{"compound": "amorphous GaZnO_x (Ga/Zn = 5/1)", "system": "Zn atom (bonded to 5 O at 1.94 to 2.43 Å), defect-free, quenched sample 5", "method": "DFT (r2SCAN)", "remark": "such values missed their lab check; a learned potential made the glass", "⁶⁷Zn quadrupolar coupling constant C_Q [MHz]": 20.9, "quadrupole asymmetry parameter η": 0.79}
{"compound": "NbI₅ + HN(CH₃)₂ → Nb(N(CH₃)₂)I4 + HI (protonolysis, gas phase)", "method": "ωB97X-D3(BJ)", "ΔrS(298 K, 1 bar) [J/(mol K)]": -7.8, "change in zero-point energy on reaction [kJ/mol]": -14.6}